Calculated properties

HSE06 with spin–orbit coupling gives p-type carriers in Bi$_3$InS$_6$ (#36) a S (300 K, doping 1e+18 cm⁻³) of 708 μV K⁻¹, a S (300 K, doping 1e+19 cm⁻³) of 510 μV K⁻¹, a S (300 K, doping 1e+20 cm⁻³) of 311 μV K⁻¹ and a S (300 K, doping 1e+21 cm⁻³) of 113 μV K⁻¹.